Simulation summary

Within PBEsol, Ni-site Cu (CuNi) (next to 6 Au and 6 Ni) in trigonal Au2Ni7 (P-31m) (1/21 substitution) is found to have a ΔE_sub of -0.11 eV.

A substitutional Bi dopant (BiNa) in bcc sodium (1/32 substitution) was studied in HSE06, where its ΔE_sub equals -1.21 eV.

Within PBEsol, Pb substituting for Ga in MnGaGe (P4/nmm) (1 in 8) is found to have a ΔE_sub of 1.73 eV.

Within PET-OMat-S (machine-learned potential), Ni-site Co (CoNi) in δ-Ni2Al3 (P-3m1) (1/18 substitution) is found to have a ΔE_sub of 0.37 eV.

Zr-site Mo (MoZr) in 1T-zirconium ditelluride (P-3m1) (1/9 substitution) was studied in optB88-vdW (remark: doubtful: it includes the strain energy of another functional's geometry), where its ΔE_sub equals 3.11 eV.

Within HSE06, Ag substituting for Si in Cu2ZnSiSe4 (Pmn21) (1 in 4) (remark: doubtful: it includes the strain energy of another functional's geometry) is found to have a ΔE_sub of 3.39 eV.

Within r²SCAN, Ag substituting for Au in AuZnGe (F-43m) (1 in 8) is found to have a ΔE_sub of 0.85 eV.

Cr-site Hf (HfCr) in L12 Pt3Cr (Pm-3m) (1/8 substitution) was studied in PET-OMat-S (machine-learned potential), where its ΔE_sub equals -3.11 eV.

Si-site In (InSi) (6-fold site) in monoclinic HfGe2Si3N8 (C2/m) (1/6 substitution) was studied in PET-OMat-S (machine-learned potential), where its ΔE_sub equals 4.21 eV.

Pd-site Au (AuPd) in CsCl-type PdSc (1/16 substitution) was studied in rMS-RPBEl (remark: doubtful: it includes the strain energy of another functional's geometry), where its ΔE_sub equals 0.06 eV.

N substituting for C (next to 6 Hf) in Hf2Ti3Al2C3 (R3m) (1 in 12) was studied in PBEsol, where its ΔE_sub equals -2.20 eV.

Ag-site Ru (RuAg) in orthorhombic silver aluminate (Pna2_1) (1/8 substitution) was studied in HSE06 (remark: doubtful: it includes the strain energy of another functional's geometry), where its ΔE_sub equals 2.14 eV.

Ag-site Sb (SbAg) (7-fold site) in rhombohedral Ag8LaTe6 (R-3) (1/16 substitution) was studied in r²SCAN, where its ΔE_sub equals 0.27 eV.

Within HSE06, N-site C (CN) (next to 3 Hf and 3 Nb) in hexagonal NbHfN2 (P-6m2) (1/24 substitution) is found to have a ΔE_sub of 1.21 eV.

Within PBEsol, Sb-site Na (NaSb) in enargite-type Cu3SbS4 (1/4 substitution) is found to have a ΔE_sub of -0.28 eV.

Within r²SCAN, Sn-site In (InSn) in D019 SnTi3 (1/6 substitution) is found to have a ΔE_sub of 0.51 eV.

Within r²SCAN+rVV10, Ga substituting for Cr in MgCrO3 (R-3) (1 in 8) (remark: doubtful: it includes the strain energy of another functional's geometry) is found to have a ΔE_sub of 0.82 eV.

Ir-site Pd (PdIr) in hexagonal IrLa2Ge3 (P6/mmm) (1/4 substitution) was studied in r²SCAN+D3(BJ)+SOC, where its ΔE_sub equals -0.41 eV.

Within PBEsol, Zn-site Hg (HgZn) (site 1 of 2) in tetragonal Zn4Au5Hf (P4/mmm) (1/16 substitution) is found to have a ΔE_sub of 0.66 eV.

Ge substituting for As in Sc5Co2As (Fmmm) (1 in 4) was studied in r²SCAN, where its ΔE_sub equals 0.98 eV.

Within PET-OMat-S (machine-learned potential), Ge-site Sn (SnGe) in orthorhombic GeSi5 (Amm2) (1/12 substitution) is found to have a ΔE_sub of 0.50 eV.

P-site As (AsP) (3-fold site) in trigonal NiRhP (P31m) (1/9 substitution) was studied in HSE06 (remark: doubtful: it includes the strain energy of another functional's geometry), where its ΔE_sub equals 0.64 eV.

Within PET-OMat-S (machine-learned potential), Te-site Bi (BiTe) (site 2 of 3) in monoclinic Cd4SeTe3 (Pc) (1/12 substitution) is found to have a ΔE_sub of 1.75 eV.

Within PBEsol, Sc-site Hf (HfSc) (site 1 of 3) in monoclinic Sc5SiS5 (C2/m) (1/20 substitution) is found to have a ΔE_sub of 0.58 eV.

Within PBEsol, Ge-site Sn (SnGe) (8-fold site) in trigonal Pd25Ge9 (P-3) (1/9 substitution) is found to have a ΔE_sub of 0.26 eV.

Rh-site Ir (IrRh) in cubic RhMoNbTa (F-43m) (1/8 substitution) was studied in HSE06 (remark: doubtful: it includes the strain energy of another functional's geometry), where its ΔE_sub equals -0.41 eV.

Within PBEsol, Ni-site Pd (PdNi) in rhombohedral HNiOF (R3m) (1/7 substitution) (remark: doubtful: the run may have ended in a false, metastable or unconverged electronic or spin state) is found to have a ΔE_sub of 1.91 eV.

Pd-site In (InPd) (6-fold site) in cubic Zn4Pd13La6 (Im-3m) (1/26 substitution) was studied in HSE06 (remark: doubtful: it includes the strain energy of another functional's geometry), where its ΔE_sub equals 1.76 eV.

Within r²SCAN+D3(BJ), Se-site P (PSe) (site 5 of 5) in trigonal Pt2HfSSe5 (P3m1) (1/20 substitution) is found to have a ΔE_sub of 1.90 eV.

Ir-site Pt (PtIr) in cubic IrNaK2H6 (Fm-3m) (1/4 substitution) was studied in MS2 (remark: doubtful: it includes the strain energy of another functional's geometry), where its ΔE_sub equals 0.91 eV.

Mn-site Zn (ZnMn) (next to 2 Ir and 10 Mn) in hexagonal IrMn5 (P-62m) (1/30 substitution) was studied in HSE06 (remark: doubtful: the reference from which the result counts may be unsound), where its ΔE_sub equals -1.65 eV.

Si-site Mg (MgSi) in orthorhombic copper metasilicate (Pmma) (1/8 substitution) was studied in SCAN+rVV10 (remark: not the ground state; doubtful: it includes the strain energy of another functional's geometry), where its ΔE_sub equals 3.69 eV.